Simulation summary

[DFT (PBEsol)] TiAl3Cu12 intermetallic (#42), uniaxially strained by +1% along [100]: cell volume per atom = 12 Å3/atom